Computed values

formula & space group & method & result \\
\hline
Ge2Zr(131) slab & Cmcm, No. 63 & DFT-r2SCAN & surface energy 1.27 J/m^2 \\
HgCd2Se2S & Cmc21 & r2SCAN+rVV10 & G-modulus 14 GPa; E 38 GPa \\
B4Mg & Pnma, No. 62 & DFT-r2SCAN & G-modulus 120 GPa; E 289 GPa \\
Al2AsBi & I-42d, No. 122 & r2SCAN+rVV10 & ρ_calc 5.23 g cm⁻³; cohesive energy E_c 3.53 eV per atom \\